First-principles data

GGA-PBE predicts that a neutral Rb vacancy in antifluorite Rb2S [Fm-3m] (24-atom cell) has an average outward movement of the atoms coordinating the defect site of 0.136 Å and a maximum host-atom displacement of 0.224 Å.
GGA-PBE predicts that a neutral missing N atom (site 5 of 6) in orthorhombic Al3InSc2N6 [Amm2, no. 38] (supercell of 24 atoms) has an average outward movement of the atoms coordinating the defect site of 0.003 Å and a maximum host-atom displacement of 0.674 Å.
GGA-PBE gives a neutral missing N atom (site 2 of 3) in hexagonal Zr5HfN6 [P-6m2, no. 187] (supercell of 36 atoms) an average outward movement of the atoms coordinating the defect site of 0.042 Å and a maximum host-atom displacement of 0.087 Å.
GGA-PBEsol gives a neutral missing Mg atom in CsCl-type TlMg (supercell of 32 atoms) an average outward movement of the atoms coordinating the defect site of -0.123 Å and a maximum host-atom displacement of 0.123 Å.
GGA-PBE gives a neutral Ag-on-In antisite in AgInTe2 [R3m] (28-atom cell) an average outward movement of the atoms coordinating the defect site of -0.054 Å and a maximum host-atom displacement of 0.102 Å.
LDA predicts that neutral antisite Ge on the Zr sublattice (next to 4 Ge, 4 S and 1 Se) in tetragonal Zr2Ge2SeS [P4mm, no. 99] (supercell of 24 atoms) has an average outward movement of the atoms coordinating the defect site of 0.042 Å and a maximum host-atom displacement of 0.073 Å.
GGA-PBE gives neutral antisite Sn on the Ge sublattice in orthorhombic SnGeSi4 [Imm2, no. 44] (supercell of 30 atoms) an average outward movement of the atoms coordinating the defect site of 0.140 Å and a maximum host-atom displacement of 0.157 Å.
GGA-PBEsol gives neutral antisite Al on the Co sublattice (site 2 of 3) in cubic Al9Co7 [Pm-3m, no. 221] (supercell of 32 atoms) an average outward movement of the atoms coordinating the defect site of 0.089 Å and a maximum host-atom displacement of 0.091 Å.
r²SCAN predicts that a neutral missing Hf atom in hexagonal ordered Hf0.5Zr0.5N [P-6m2, no. 187] (supercell of 36 atoms) has an average outward movement of the atoms coordinating the defect site of 0.122 Å and a maximum host-atom displacement of 0.126 Å.
GGA-PBE predicts that a neutral missing N atom in rocksalt InN [Fm-3m, no. 225] (supercell of 32 atoms) has an average outward movement of the atoms coordinating the defect site of 0.024 Å and a maximum host-atom displacement of 0.024 Å.
GGA-PBEsol predicts that a neutral Ge vacancy in BaIn2SiGe [I4mm] (25-atom cell) has an average outward movement of the atoms coordinating the defect site of -0.124 Å and a maximum host-atom displacement of 0.184 Å.
GGA-PBEsol predicts that a neutral missing Ta atom in cubic NbTaK2O6 [Fm-3m, no. 225] (supercell of 40 atoms) has an average outward movement of the atoms coordinating the defect site of 0.116 Å and a maximum host-atom displacement of 0.123 Å.
GGA-PBE gives a neutral missing Pb atom in rhombohedral PbGeO3 [R3c, no. 161] (supercell of 30 atoms) an average outward movement of the atoms coordinating the defect site of 0.044 Å and a maximum host-atom displacement of 0.739 Å.
r²SCAN gives a neutral missing B atom (next to 2 B, 4 Co and 3 Ni) in orthorhombic NiCo2FeB4 [Amm2, no. 38] (supercell of 24 atoms) (remark: doubtful) an average outward movement of the atoms coordinating the defect site of 0.000 Å and a maximum host-atom displacement of 0.037 Å.
r²SCAN predicts that a neutral missing Se atom (next to 6 Cd) in rhombohedral ordered Cd0.75Mg0.25Se [R-3m, no. 166] (supercell of 32 atoms) has an average outward movement of the atoms coordinating the defect site of 0.080 Å and a maximum host-atom displacement of 0.081 Å.
GGA-PBEsol gives neutral antisite C on the Si sublattice in rhombohedral ZrSiC2 [R3m, no. 160] (supercell of 28 atoms) an average outward movement of the atoms coordinating the defect site of -0.268 Å and a maximum host-atom displacement of 0.274 Å.
PBE+D3(BJ) gives a neutral missing Se atom (site 2 of 4) in monoclinic ordered Hf0.75Ti0.25Se2 [P2/m, no. 10] (supercell of 24 atoms) an average outward movement of the atoms coordinating the defect site of 0.043 Å and a maximum host-atom displacement of 0.058 Å.
GGA-PBE gives a neutral missing P atom (site 3 of 6) in trigonal AlIn5P6 [P3m1, no. 156] (supercell of 36 atoms) an average outward movement of the atoms coordinating the defect site of -0.068 Å and a maximum host-atom displacement of 0.706 Å.
GGA-PBE gives a neutral missing Ga atom (site 3 of 4) in trigonal ordered GaAs0.25Sb0.75 [P3m1, no. 156] (supercell of 32 atoms) an average outward movement of the atoms coordinating the defect site of -0.300 Å and a maximum host-atom displacement of 0.359 Å.
GGA-PBE predicts that a neutral Ge vacancy (site 1 of 4) in Sn3Si4Ge7 [I-4m2] (28-atom cell) has an average outward movement of the atoms coordinating the defect site of -0.141 Å and a maximum host-atom displacement of 1.168 Å.
GGA-PBEsol predicts that a neutral Ti-on-Hf antisite in HfTiSi4 [Amm2] (30-atom cell) has an average outward movement of the atoms coordinating the defect site of -0.043 Å and a maximum host-atom displacement of 0.064 Å.
r²SCAN gives a neutral missing P atom in monoclinic Al4SbPAs2 [Pm, no. 6] (supercell of 32 atoms) an average outward movement of the atoms coordinating the defect site of -0.161 Å and a maximum host-atom displacement of 0.504 Å.
GGA-PBEsol predicts that a neutral missing Zn atom in tetragonal ZnS [I-4m2, no. 119] (-1% biaxial strain in the (001) plane, 32-atom supercell) has an average outward movement of the atoms coordinating the defect site of -0.103 Å and a maximum host-atom displacement of 0.105 Å.
PBE+D3(BJ) gives neutral antisite S on the In sublattice (next to 1 In and 3 S) in trigonal ordered InSe0.5S0.5 [P-3m1, no. 164] (supercell of 32 atoms) an average outward movement of the atoms coordinating the defect site of 0.029 Å and a maximum host-atom displacement of 0.680 Å.
PBE+D3(BJ) predicts that a neutral missing Se atom (site 1 of 4) in trigonal MoSSe [P3m1, no. 156] (supercell of 36 atoms) has an average outward movement of the atoms coordinating the defect site of -0.030 Å and a maximum host-atom displacement of 0.040 Å.
PBE+D3(BJ) predicts that a neutral missing Se atom (site 1 of 4) in orthorhombic ordered W0.25Mo0.75Se2 [Pmm2, no. 25] (supercell of 24 atoms) has an average outward movement of the atoms coordinating the defect site of -0.046 Å and a maximum host-atom displacement of 0.056 Å.
PBE+D3(BJ) predicts that a neutral missing S atom in hexagonal HfSSe [P-6m2, no. 187] (supercell of 24 atoms) has an average outward movement of the atoms coordinating the defect site of 0.296 Å and a maximum host-atom displacement of 1.355 Å.
rev-vdW-DF2 predicts that a neutral missing Se atom (site 3 of 3) in trigonal ordered WSe1.5Te0.5 [P3m1, no. 156] (supercell of 24 atoms) has an average outward movement of the atoms coordinating the defect site of -0.119 Å and a maximum host-atom displacement of 0.147 Å.
GGA-PBEsol predicts that a neutral missing Zn atom in tetragonal ZnTe [I-4m2, no. 119] (+1.5% biaxial strain in the (001) plane, 32-atom supercell) has an average outward movement of the atoms coordinating the defect site of -0.183 Å and a maximum host-atom displacement of 0.185 Å.
GGA-PBEsol predicts that a neutral Hf vacancy (site 4 of 4) in Hf4Zr4C3N5 [P1] (32-atom cell) has an average outward movement of the atoms coordinating the defect site of 0.112 Å and a maximum host-atom displacement of 0.138 Å.
GGA-PBEsol predicts that a neutral missing Ti atom in tetragonal HfTi2CN2 [I4/mmm, no. 139] (supercell of 30 atoms) has an average outward movement of the atoms coordinating the defect site of 0.113 Å and a maximum host-atom displacement of 0.156 Å.
GGA-PBEsol predicts that a neutral missing O atom (site 4 of 4) in monoclinic ordered Ge0.25Si0.75O2 [C2, no. 5] (supercell of 24 atoms) has an average outward movement of the atoms coordinating the defect site of -0.304 Å and a maximum host-atom displacement of 0.787 Å.